DFT results

Calculations on CaHfN2 in I41/amd with PET-MAD-S 1.6 (machine-learned potential) yield a single-crystal elastic constant C44 of 19.04 GPa and a VRH Poisson's ratio of 0.329.